First-principles data

At the PET-OMAD-S (machine-learned potential) level, Hf₃Ti₂Si₃ (P6₃/mcm, no. 193) shows a ΔHf of -0.87 eV atom⁻¹.
According to GGA-PBE, Hf2TaC3 (Immm) (remark: doubtful: it includes the strain energy of another functional's geometry) has a ΔHf of -0.90 eV atom⁻¹.